Within r2SCAN+rVV10, amorphous C:H (51 at.% C and 49 at.% H, 2.168 g/cm3) (remark: a learned potential made the glass; the glass is under strong stress) is found to have a mean Born charge of C of -0.02 e and a mean Born charge of H of 0.02 e. amorphous Hf–Lu–Al–O–N (32.8 at.% Hf, 4.7 at.% Lu, 2 at.% Al, 30.3 at.% O and 30.3 at.% N) was studied in r2SCAN+rVV10 (remark: a learned potential made the glass), where its mean Born charge of Al equals 2.82 e, its mean Born charge of Hf equals 4.80 e, its mean Born charge of Lu equals 3.74 e, its mean Born charge of N equals -3.30 e and its mean Born charge of O equals -2.70 e. Within r2SCAN+rVV10, amorphous Hf25.1Ti5.1Sc3.7O66 (remark: a learned potential made the glass) is found to have a mean Born charge of Hf of 5.10 e, a mean Born charge of O of -2.52 e, a mean Born charge of Sc of 3.84 e and a mean Born charge of Ti of 4.68 e. amorphous Zn29.8Sn10.9Al3.1O56.2 was studied in r2SCAN+rVV10 (remark: a learned potential made the glass), where its mean Born charge of Al equals 2.82 e, its mean Born charge of O equals -2.05 e, its mean Born charge of Sn equals 3.92 e and its mean Born charge of Zn equals 2.14 e. amorphous Hf–La–Zr–O–N (20.6 at.% Hf, 14.9 at.% La, 4.8 at.% Zr, 32.2 at.% O and 27.4 at.% N) was studied in r2SCAN+rVV10 (remark: a learned potential made the glass), where its mean Born charge of Hf equals 4.53 e, its mean Born charge of La equals 4.23 e, its mean Born charge of N equals -3.34 e, its mean Born charge of O equals -2.74 e and its mean Born charge of Zr equals 4.74 e. Within r2SCAN+rVV10, amorphous Al–Hf–O–N (23.3 at.% Al, 18.3 at.% Hf, 32.1 at.% O and 26.3 at.% N) (remark: a learned potential made the glass) is found to have a mean Born charge of Al of 2.85 e, a mean Born charge of Hf of 4.53 e, a mean Born charge of N of -2.84 e and a mean Born charge of O of -2.35 e. Within r2SCAN+rVV10, amorphous Al–Sc–Si–O–N (27.9 at.% Al, 10.2 at.% Sc, 6.2 at.% Si, 27.8 at.% O and 27.8 at.% N) (remark: a learned potential made the glass) is found to have a mean Born charge of Al of 2.69 e, a mean Born charge of N of -2.49 e, a mean Born charge of O of -2.17 e, a mean Born charge of Sc of 3.49 e and a mean Born charge of Si of 3.10 e. amorphous In18.3Zn13Ge9.4O59.3 was studied in r2SCAN+rVV10 (remark: a learned potential made the glass), where its mean Born charge of Ge equals 3.35 e, its mean Born charge of In equals 3.24 e, its mean Born charge of O equals -2.01 e and its mean Born charge of Zn equals 2.15 e. Within r2SCAN+rVV10, amorphous In32.3Zn4.5Al4.1O59.1 (remark: a learned potential made the glass) is found to have a mean Born charge of Al of 2.85 e, a mean Born charge of In of 3.24 e, a mean Born charge of O of -2.13 e and a mean Born charge of Zn of 2.12 e. Within r2SCAN+rVV10, amorphous Sn26.4In8.3O65.3 (remark: a learned potential made the glass) is found to have a mean Born charge of In of 3.41 e, a mean Born charge of O of -2.11 e and a mean Born charge of Sn of 4.15 e. Within r2SCAN+rVV10, amorphous SiN0.786 (2.637 g/cm3) (remark: a learned potential made the glass) is found to have a mean Born charge of N of -2.88 e and a mean Born charge of Si of 2.26 e. amorphous Zr20.9Si9.4Sr4.5O65.2 was studied in r2SCAN+rVV10 (remark: a learned potential made the glass), where its mean Born charge of O equals -2.26 e, its mean Born charge of Si equals 3.47 e, its mean Born charge of Sr equals 2.62 e and its mean Born charge of Zr equals 4.95 e. amorphous Sn13.3In12.9Zr6.3Zn4.4O63 was studied in r2SCAN+rVV10 (remark: a learned potential made the glass), where its mean Born charge of In equals 3.35 e, its mean Born charge of O equals -2.20 e, its mean Born charge of Sn equals 4.06 e, its mean Born charge of Zn equals 2.25 e and its mean Born charge of Zr equals 4.94 e. Within r2SCAN+rVV10, amorphous Zn49Si30In21 oxide (remark: a learned potential made the glass) is found to have a mean Born charge of In of 3.18 e, a mean Born charge of O of -1.89 e, a mean Born charge of Si of 3.17 e and a mean Born charge of Zn of 2.12 e. Within r2SCAN+rVV10, amorphous Si74Li20Ca6 oxide (remark: a learned potential made the glass) is found to have a mean Born charge of Ca of 2.30 e, a mean Born charge of Li of 1.04 e, a mean Born charge of O of -1.63 e and a mean Born charge of Si of 3.14 e. Within r2SCAN+rVV10, amorphous La–Lu–O–N (20.8 at.% La, 20.8 at.% Lu, 50.9 at.% O and 7.6 at.% N) (remark: a learned potential made the glass) is found to have a mean Born charge of La of 4.04 e, a mean Born charge of Lu of 3.42 e, a mean Born charge of N of -3.12 e and a mean Born charge of O of -2.58 e.